{"compound": "amorphous Si3N4 at surface coverages of 4.3 nm⁻² for NH2 and 4.3 nm⁻² for NH", "system": "band of the bend of NH bonded to two Si (the 3rd highest in wavenumber of 3 such; one mode per cell), 1.2 nm² supercell", "method": "rev-vdW-DF2", "remark": "not checked against measurements; one small patch, and a learned potential made the glass", "IR band intensity per simulation cell (electric field along the surface normal) [km/mol]": 1.1}
{"compound": "AlN in the B4 (wurtzite) structure", "system": "(0001) layer under equibiaxial strain of +2%, domain-wall-free polarity inversion through the h-BN-like layered structure", "method": "r²SCAN+rVV10", "remark": "this method missed its lab check; real films switch at far lower fields", "forward-switching intrinsic E_c, from the steepest gradient of the energy–polarization path [MV/cm]": 30.2, "intrinsic coercive field from the maximum slope of the switching path, backward [MV/cm]": 30.2}
{"compound": "polar orthorhombic hafnium oxide", "space_group": "Pca2_1", "system": "hafnium-site lutetium (Lu(Hf)), spin state with total moment 2 μB for defect charge +1 and 1 μB for defect charge 0", "method": "DD-r²SCAN + one-dimensional multiphonon theory with HSE06 coupling", "remark": "the same atoms are lower as another defect; from an extrapolated curve; near or past the s-wave limit, so it only shows fast capture; such values missed their lab check badly, and real capture can be far faster", "hole capture cross-section σ_p at room temperature via direct multiphonon emission, defect charge q = 0 before capture [cm²]": 1.9e-14}
{"compound": "a-SiBCN (8 at.% H, Si28B24N54C8H10 supercell)", "system": "reaction B-C + NH3 → B-NH2 + H-C of one molecule with one B-C bond, for one typical 1.55 Å bond joining the target B (neighbors: 2 N, 1 C) to the leaving C (neighbors: 2 B, 2 Si, angles to this bond 99°, 111° and 118°)", "method": "r²SCAN on r²SCAN+rVV10 geometries", "remark": "barely checked against measurements; the glass is a bond-switching model; this glass's gap and easiest reactions may be those of defects; probably about 0.2 eV too low, to judge by coupled cluster on molecules", "energy of the transition state with respect to the separated reactants (free molecule and glass) [eV]": 1.87}
{"compound": "otherwise clean Si(001)-2×1", "system": "reaction BCl* → B* + Cl* (decomposition of an adsorbed fragment; the group's Cl moves to a surface Si atom that is bonded to its site) bridging neighbouring atoms of two dimers in one row (Si and Si), 2.36 nm² cell", "method": "rev-vdW-DF2//r²SCAN+rVV10", "remark": "r2SCAN+rVV10 missed its lab check on barriers; a state with two lone dangling bonds may have a lower, spin-polarized form; the surface rearranged as it relaxed", "forward activation energy [eV]": 1.09, "activation energy for the back reaction [eV]": 1.08}
{"compound": "ZrO2:Er (Pca2₁, 18.8% cation-site substitution, 4.69% of O sites vacant for charge balance)", "system": "zero pressure, one Zr26Er6O61 SQS", "method": "DFT-r2SCAN", "remark": "the polar phase is strongly distorted; a more distorted form of the stress-free polar phase is lower; linear only in small fields", "mean static relative permittivity at constant strain": 29.0, "ε_11^S (static, a = long axis)": 22.8, "low-frequency dielectric constant along [010], clamped cell": 27.2, "static dielectric tensor component ε_33 at fixed strain, with 3 along the polar axis c": 37.1}
{"compound": "4H-silicon carbide", "system": "silicon-site potassium (K(Si)), at the 2a Wyckoff position, CN = 4 (C), d_avg = 1.88 Å, growth conditions most favourable for incorporation, Δμ(K) = 0 eV, Δμ(Si) = -0.53 eV, zero = pure element", "method": "r²SCAN with HSE06 band edges", "remark": "not converged with the cell's size; an unsure finite-size correction; not checked against measurements", "formation energy at the VBM for charge state -3 [eV]": 15.60}
{"compound": "an adlayer of Cp on Rh(211)", "system": "1.78 nm² cell", "method": "RPBE//rev-vdW-DF2", "remark": "not checked against measurements", "integral formation energy per adsorbate at 0.6 nm⁻², CH4(g)/H2(g) references [eV]": 5.29, "integral formation energy per adsorbate at 1.1 nm⁻², CH4(g)/H2(g) references [eV]": 5.31, "integral formation energy per adsorbate at 1.7 nm⁻², CH4(g)/H2(g) references [eV]": 5.44, "integral formation energy per adsorbate at 2.2 nm⁻², CH4(g)/H2(g) references [eV]": 5.51, "integral formation energy per adsorbate at 2.8 nm⁻², CH4(g)/H2(g) references [eV]": 5.95, "integral formation energy per adsorbate at 3.4 nm⁻², CH4(g)/H2(g) references [eV]": 6.18}
{"compound": "amorphous InGaZnO4", "system": "Zn atom (bonded to 4 O; 3.05 Å from the defect) at interstitial H (charge +1; as a hydroxyl; nearest metals Ga at 2.4 Å, In at 2.6 Å, Ga at 2.8 Å, Ga at 2.9 Å and Zn at 3.0 Å)", "method": "HSE06 on r²SCAN geometries", "remark": "such values missed their lab check; a learned potential made the glass; includes a lasting rearrangement of the glass", "C_Q (e²qQ/h) of ⁶⁷Zn [MHz]": 20.6}
{"compound": "the fcc Ir(111) / 27.8 O atoms per nm² / fcc Ir(111) junction", "system": "listed from the bottom up, close-packed rows parallel, the two leads twinned", "method": "r²SCAN + Landauer transport", "remark": "this method missed its lab check on sharp joins of pure metals; an idealized interface", "area-normalized resistance [fΩ m²]": 1.01, "mean electron reflection probability [%]": 65.8, "Landauer–Büttiker conductance per unit area [×10¹⁵ S/m²]": 0.6487}
{"compound": "ruthenium (Ru)", "space_group": "P6_3/mmc", "system": "(0001) cleavage through a layer of substitutional Mg on Ru sites, Γ_Mg = 3.95 nm⁻² (1 per 4 primitive 2D cells), cell charge q = 0, cut between atomic planes spaced by 2.13 Å, post-cleavage state with Mg on the geometry-optimized surface", "method": "DFT-r2SCAN", "workfunction (of the face with Mg) [eV]": 4.45}
{"compound": "gas-phase reaction B(NEt2)3 → BH(NEt2)2 + EtN=CHMe", "method": "PBE0-D3(BJ)", "imaginary frequency of the transition state (absolute value) [cm⁻¹]": 528, "breaking C-H bond length in the transition state [Å]": 1.784, "breaking B-N bond length in the transition state [Å]": 1.729, "interatomic distance between boron and hydrogen in the transition state, for the bond that forms [Å]": 1.308}
{"compound": "Cu substituting for Co at the Σ5 (310)[001] symmetric tilt grain boundary in fluorite CoSi2", "system": "solute coverage of 1.12 nm⁻²", "method": "RPBE", "remark": "not checked against measurements; a lower structure may exist", "lowest segregation energy relative to the same kind of site in bulk CoSi2 (negative if bound) [eV]": -0.74}
{"compound": "CH2C adsorbate on the Ni/Si-terminated NiSi(111) facet", "method": "rev-vdW-DF2", "remark": "this method missed its lab check", "formation energy with CH4(g) and H2(g) as reference states [eV]": 1.88}
{"compound": "reaction of H3O⁺(aq) with the SiO2 model cluster Si(OH)2F-OSiH3 that hydrolyzes the Si–O bond", "system": "4 added explicit waters, c(etchant) = 1 mol/L, along the associative path", "method": "r²SCAN-D4/SMD//B3LYP-D4", "remark": "this method missed its lab check; probably too high, as the hydronium must stay beside the bond", "ΔG_RC relative to isolated reactants (T = 25 °C) [kJ/mol]": 14.4, "relative Gibbs energy of TS1 (Si-O formation, 25 °C, separated reactants taken as zero) [kJ/mol]": 51.7, "free energy of intermediate 1 (adduct) at 25 °C with respect to the separated reactants [kJ/mol]": 40.9, "relative Gibbs energy of the adduct INT2 (25 °C, separated reactants as zero) [kJ/mol]": 56.5, "relative Gibbs energy of the third transition state (hydrogen transfer, 25 °C, separated reactants = 0) [kJ/mol]": 61.7, "ΔG(INT3, adduct) vs. separated reactants at 25 °C [kJ/mol]": 61.0}
{"compound": "Cl substituting for Si at the coincidence interface of C54 TiSi2(001) with two sheets of graphene", "system": "substituting for Si 0.9 Å from the interface plane, one solute atom per 0.59 nm², matched at 1:4 surface cells, rotated by 0.1°, graphene strained by -2.8% and -3.4%, with a the shortest axis and c the longest", "method": "r²SCAN+rVV10", "remark": "not checked against measurements; an idealized interface, with no sites tried inside the graphene; the solute relaxes over 1 Å off that site", "E_seg relative to a substitutional site in bulk TiSi2 (negative if bound) [eV]": -2.17}
{"compound": "Cl adatom on a bare rutile-SnO2(110) slab", "system": "surface coverage 0.78 /nm²", "method": "ωB97M-V//r²SCAN+rVV10", "remark": "not checked against measurements; depends on the slab's thickness", "energy of adsorption, negative when adsorption is favorable [eV]": -1.35, "adsorption energy relative to ½ Cl2 [eV]": -0.10}
{"compound": "ZrO2:Er (Pca2₁, 6.25% cation-site substitution, 1.56% of O sites vacant for charge balance)", "system": "(001) layer strained biaxially by -2%, random alloy modelled by a single Zr30Er2O63 SQS, no domain walls, long axis as 1 and polarization direction as 3, fluorite taken as the nonpolar reference", "method": "DFT-PBEsol", "remark": "not checked against measurements", "C11 [GPa]": 405, "C22 [GPa]": 370, "C33 [GPa]": 391, "C23 [GPa]": 143, "C13 [GPa]": 137, "C12 [GPa]": 192}
{"compound": "zinc-blende GaSb", "space_group": "F-43m", "system": "Te on Sb's site, charge +1, no free-carrier scattering, 1e20 defects/cm³", "method": "HSE06 (partly with r²SCAN force constants) + T-matrix and Boltzmann transport", "remark": "the same calculation in r2SCAN missed its lab check on dopants that give free carriers; the defect's scattering is probably a little low", "κ_ph at room temperature for a 20 nm phonon-boundary scattering length [W/m-K]": 4.56, "κ_ph at room temperature for a 100 nm phonon-boundary scattering length [W/m-K]": 10.7, "κ_ph at room temperature for a 1000 nm phonon-boundary scattering length [W/m-K]": 22.8}
{"compound": "TiCl4 on the clean bixbyite Y2O3(111) surface", "system": "coverage 0.52 × 10¹⁴ cm⁻², molecular state", "method": "RPA+rSE@PBEsol//r²SCAN+rVV10", "remark": "not checked against measurements; at best metastable, as a reacted form is lower in r2SCAN+rVV10", "energy of adsorption, negative when adsorption is favorable [eV]": -3.60}
{"compound": "near-interfacial V_O in an amorphous HfO2/In3GaZn2O8 bilayer, both layers amorphous", "system": "6.6 Å from interface 2 in a-In3GaZn2O8, coordinated by 1 Ga, 1 In and 1 Zn, E_F at the a-In3GaZn2O8 VBM, chemical potential referenced to O2 molecules", "method": "DFT-HSE06", "remark": "one site in one model; not checked against measurements", "E_f (q = 0) [eV]": 3.32}
{"compound": "Langmuir–Hinshelwood step HCl* + O* → OH* + Cl* on Al/Ni-terminated NiAl(110)", "method": "r²SCAN+rVV10//rev-vdW-DF2", "remark": "not checked against measurements", "surface reaction energy ΔE, each adsorbate in its own cell [eV]": -0.92}
{"compound": "transition state of the gas-phase reaction HfCpCl3 + SiH(OSiH3)3 → Hf(Si(OSiH3)3)CpCl2 + HCl", "system": "singlet path; second reactant: a molecular model of a hydride; surface modeled: silica", "method": "ωB97X-D3(BJ)", "remark": "another of the model's groups binds in the highest saddle, which may lie too low", "length of the forming H–Cl bond [Å]": 1.36, "BO_Mayer(H–Cl) of the forming bond": 0.71}
{"compound": "reaction Ni(dmap)2(g) + 2 SiH3CH3(g) → NiSi2(s) + CH3N(CH3)CH2C(CH3)O(g) + CH3NCH2(g) + HCHO(g) + C2H2(g) + 5 H2(g) + 2 CH3(g)", "system": "dmap: 1-dimethylamino-2-propoxide", "method": "optB88-vdW//rev-vdW-DF2", "remark": "this method missed its lab check, putting depositions too far uphill", "reaction energy (electronic) [eV]": 8.75, "reaction free energy at 200 °C with each gas at 1 bar [eV]": 1.89, "reaction free energy at 300 °C with each gas at 1 bar [eV]": 0.69, "reaction free energy at 400 °C with each gas at 1 bar [eV]": -0.52}